First-principles data

Task: estimate the rVV10 result for an isolated sheet of Mo1 Nb1 S4 in Cm, No. 8 (2-layer slab).
Answer: density of states within about 0.2 eV of the Fermi level 0.555 states/eV per atom

Q: What does DFT-PBEsol give for the (111) surface plane of fcc Ru (19.6 Å thick)?
A: The density of states within about 0.2 eV of the Fermi level is 1.193 states/eV per atom.